* TiN(100) (clean surface), surface N atom (bonded to 5 Ti, and to Ga of the adsorbate; level with the adsorbate-free surface's top heavy atom) beside the adsorbed product of the step GaEt3 → GaEt2* + Et*, adsorbed at a surface density of 0.86 × 10¹⁴ per cm²: r2SCAN+rVV10 (remark: the product may have lower forms) minimum bond distance r_min(N–Ti) 2.13 Å, distance from N to its farthest bonded Ti neighbor 2.25 Å, length of the N-Ga bond to the adsorbed species 2.17 Å